Co$_3$Pt$_2$Cu$_3$ [P-4m2], uniaxial [001] strain of +2.25%, laterally clamped
functional: MACE-MPA-0 (machine-learned potential)
energy relative to the unstrained cell: 4.553 meV/atom
uniaxial stress, positive in tension: 5.040 GPa

PdLi3 [Pm-3m]
functional: GGA-PBEsol
lowest optical phonon at the zone centre (negative if imaginary): 215.1 cm⁻¹

ordered Hg$_{0.25}$Zn$_{0.75}$Te [P3m1], biaxially strained by +3% in the (11-20) plane, cell otherwise fixed
functional: GGA-PBEsol
energy relative to the unstrained cell: 15.95 meV/atom
mean in-plane stress, positive in tension: 2.967 GPa

InLiO [P4/mmm]
functional: GGA-PBEsol
bulk modulus: 78 GPa

ordered In$_{0.25}$Al$_{0.75}$As [R3m]
functional: GGA-PBE
electron effective mass: 0.07 electron masses

IrP3 [Im-3], on the lattice of IrAs3
functional: WC
calculated smallest direct gap: 0.270 eV

In$_2$Cu [Fm-3m], +0.8% uniaxial deformation along [001]
functional: GGA-PBEsol
lowest optical phonon at the zone centre (negative if imaginary): 120.0 cm⁻¹

Ba4RuCrO8 [P4/mmm]
functional: r²SCAN
largest spin moment on one atom: 2.520 μB

ordered Si$_{2.5}$Ge$_{0.5}$C$_2$ [P3m1]
functional: DFT-LDA
volume: 12 Å³ per atom

Ti6AlSiC4 [P-6m2], +3% biaxial strain in the (0001) plane
functional: GGA-PBEsol
volume: 13 Å³ per atom

VMoSe$_2$Te$_2$ [P3m1]
functional: rev-vdW-DF2
density: 6.851 g/cm³
mean distance to the nearest neighbour: 2.585 Å
lattice constant a: 3.435 Å
lattice constant c: 13.28 Å
mean distance from the V site to its 6 nearest neighbours: 2.595 Å

Mg4GeSiO8 [F-43m]
functional: rigid-ion Morse (force field)
longitudinal speed of sound in a polycrystal: 8.729 km/s
transverse speed of sound in a polycrystal: 4.816 km/s
elastic Debye temperature: 740.6 K